{"compound": "CdSn4Te5", "space_group": "I4", "system": "(110) surface, 20.9 Å film", "method": "MACE-MPA-0 (machine-learned potential)", "surface energy σ [J/m²]": 0.2}